{"compound": "Ir(111)-(2×2) with 0.25 ML of O in fcc sites", "system": "surface O atom (bonded to 3 Ir, and to Al of the adsorbate; 0.1 Å above the adsorbate-free surface's top heavy atom) beside intact adsorbed AlMe2Cl, areal coverage of 0.98 per square nanometer", "method": "r2SCAN+rVV10", "remark": "at best metastable, as a reacted form is lower", "length of the shortest oxygen–iridium bond [Å]": 2.11, "longest O-Ir bond distance [Å]": 2.14, "length of the O-Al bond to the adsorbed species [Å]": 1.85}